Calculated properties

GaZnY in P63mc, hexagonal, at 4 GPa by WC → volume 18.6 Å³/atom